First-principles data

A Hf-for-Ta substitution in 2H-tantalum diselenide (1 in 8) was studied in r²SCAN (remark: doubtful: it includes the strain energy of another functional's geometry), where its energy of substitution equals -1.05 eV.

An Al-for-Si substitution in BeSiSb2 (space group I-42d) (1 in 8) was studied in rSCAN (remark: doubtful: it includes the strain energy of another functional's geometry), where its energy of substitution equals -0.31 eV.

A neutral In vacancy (site 2 of 4) in In6P2As3Sb (space group Pmm2) (24-atom cell, from the pure elements) was studied in PBEsol (remark: doubtful), where its energy of formation equals 3.59 eV.

Within PET-MAD-S 1.6 (machine-learned potential), KSn2S4 (space group Cm) is found to have a formation energy of -0.79 eV atom⁻¹.

The (010) face of Sr4O3F2 (space group C2/m) (5.4 Å film) was studied in HSEsol, where its E_vac − E_CBM equals 1.38 eV.

The neutral Si vacancy in Ge5Si (space group R32) (48-atom cell) was studied in r²SCAN, where its average outward displacement of the defect's nearest neighbors equals -0.286 Å and its largest atomic shift in the host crystal equals 0.320 Å.

An Al-for-S substitution (3-fold site) in Sb2AsS2 (space group C2/m) (12.5% Al) was studied in LDA, where its D(E) averaged from about 0.4 eV below to about 0.4 eV above EF equals 0.241 states/eV per atom.

Within MACE-MPA-0 (machine-learned potential), the (100) surface of Fe3Pt (space group I4/mmm) (7.3 Å film) is found to have a specific surface energy of 2.12 J/m².

Within HSE06, the (001) surface of Pt6Ni5P (space group Immm) (5.7 Å film) is found to have a net magnetization of 0.54 Bohr magnetons per atom.

Within HLE16, the (100) surface of GaAl2P2Sb (space group I-4m2) (10.0 Å film) is found to have an ionization energy of 6.08 eV.

copper germanium telluride (space group Cm) was studied in PBEsol, where its D(E) averaged from about 0.4 eV below to about 0.4 eV above EF equals 0.236 states/eV per atom.

Within MACE-MPA-0 (machine-learned potential), AlCoRuHf (space group F-43m) is found to have a B0 of 190 GPa.

Within HSE06, InAgAu (space group P4/nmm) (remark: doubtful: it includes the strain energy of another functional's geometry) is found to have a formation energy of -0.11 eV atom⁻¹.

Hg substituting for Zn in CaCu8Zn4 (space group C2/m) (1 in 8) was studied in r²SCAN, where its D(E) averaged from about 0.4 eV below to about 0.4 eV above EF equals 0.338 states/eV per atom.

Within LDA, a film, in (110) orientation, of Ir4Cr (about 8 Å thick ({210} on the underlying cubic axes), with Co for the outermost Ir) is found to have a theoretical bandgap energy of 0.00 eV.

Within WC, MoNi2Al (space group P4/mmm) is found to have a formation energy of -0.34 eV atom⁻¹.

Within r²SCAN, Pb substituting for V in corundum-type V2O3 (space group R-3c) (1 in 16) is found to have a lattice parameter a of 5.066 Å, a unit-cell parameter c of 13.91 Å, an average distance from the impurity site to the 6 nearest atoms of 2.404 Å and a change in cell volume per atom of 3.018 %.

Within r²SCAN+D3(BJ), a 2D form of Pt2HfS6 (space group R-3) (1 layer) is found to have a theoretical lowest direct band-gap energy E_dir of 1.802 eV.

Pt substituting for Ge in hexagonal-diamond Ge (space group P63/mmc) (1 in 36) was studied in r²SCAN+SOC, where its energy of substitution equals 0.41 eV.

Within LDA, the neutral Ca vacancy in TcCaF6 (space group Fm-3m) (32-atom cell) (remark: doubtful: the average over energy may be far from the value at the Fermi level itself, and can even change the other way) is found to have a D(E) averaged from about 0.4 eV below to about 0.4 eV above EF of 1.029 states/eV per atom.

Within PBEsol, the (001) surface of YRu4P2 (space group P42/mnm) (5.6 Å film) is found to have a D(E) averaged from about 0.2 eV below to about 0.2 eV above EF of 1.218 states/eV per atom.

Sn3Ba2O8 (space group C2/m) was studied in PBEsol (remark: without LO-TO splitting), where its ω_max(Γ) equals 594 cm-1.

The (100) face of MgRb2HF3 (space group Immm) (4.0 Å film) was studied in HSE06, where its z_max − z_min of the slab's atomic positions equals 3.373 Å and its shortest interatomic distance equals 1.926 Å.

The (101) face of W3Nb2Ta (space group P4/mmm) (12.2 Å film) was studied in PBEsol, where its workfunction equals 3.91 eV.

The (010) face of Zn3Ir3Mg2 (space group Amm2) (11.8 Å film) was studied in MACE-MPA-0 (machine-learned potential), where its specific surface energy equals 1.30 J/m².

Within HSE12, the (010) face of SnSiGe2 (space group Imm2) (13.6 Å film, hydrogen-capped) is found to have an E_vac − E_CBM of 3.80 eV.

Within HSE06, Mg5Ag5Zn2 (space group C2/m) is found to have a D(E) averaged from about 0.4 eV below to about 0.4 eV above EF of 0.253 states/eV per atom.

Bi2Hg13Se9Te6 (space group P1) (close pair) was studied in LDA (remark: doubtful: it includes the strain energy of another functional's geometry), where its energy of the pair relative to the two isolated defects equals -0.661 eV.

Within r²SCAN, Ni2Pd2TiHf2As4 (space group Pm) is found to have a theoretical density of 9.534 g/cc, an average nearest-neighbor distance ⟨dNN⟩ of 2.467 Å, a lattice parameter a of 6.433 Å, a lattice constant b of 3.808 Å, a unit-cell parameter c of 7.357 Å and a cell angle beta (conventional cell) of 90.63 deg.

The (010) face of PdIrSi2 (space group Pmc2_1) (18.2 Å film) was studied in r²SCAN+SOC, where its D(E) averaged from about 0.2 eV below to about 0.2 eV above EF equals 0.201 states/eV per atom.

Within PBEsol, Co4CN (space group Fdd2) is found to have a formation energy of -0.05 eV atom⁻¹.

Nb3GaC (space group Cmcm) was studied in r²SCAN, where its lattice parameter a equals 3.289 Å, its lattice constant b equals 10.73 Å and its unit-cell parameter c equals 8.423 Å.